- fluorinated α-Al₂O₃(0001), θ(F) = 10.2 nm⁻², reaction AlCl2* + F* + HCl(g) → AlCl3* + HF(g) at a top Al atom (originally bonded to 3 F and 3 O), 1.37 nm² cell of a rebuilt version of the surface: rev-vdW-DF2//r²SCAN+rVV10 (remark: not checked against measurements; a state may be metastable; the starting site has a lower form; the surface has many rebuilt forms, and lower ones may exist) reaction energy ΔE for taking up the ligand 0.56 eV
- (100) HfF₄, reaction Hf(NH3)* + NH3(g) → Hf(NH3)2* at a top Hf atom (originally bonded to 6 F), cell area 1.52 nm²: rev-vdW-DF2//r²SCAN+rVV10 (remark: not checked against measurements) reaction energy ΔE for taking up the ligand -1.02 eV
- (011̄2) surface of α-AlF₃ at its pentacoordinate site, reaction Al(NH3)* + NH3(g) → Al(NH3)2* at a top Al atom (originally bonded to 5 F), cell area 1.92 nm²: rev-vdW-DF2//r²SCAN+rVV10 (remark: not checked against measurements; a state may be metastable) reaction energy ΔE for taking up the ligand 0.38 eV
- chlorinated m-HfO₂(1̄11) with 9.2 Cl/nm², reaction Hf(acac)* + Cl* + Hacac(g) → Hf(acac)2* + HCl(g) at a top Hf atom (originally bonded to 4 O and 3 Cl), cell area 1.31 nm²: HSE06-D3(BJ)//r²SCAN+rVV10 (remark: not checked against measurements; includes the strain of a crowded layer; may include a rearrangement of the surface) reaction energy ΔE for taking up the ligand -0.41 eV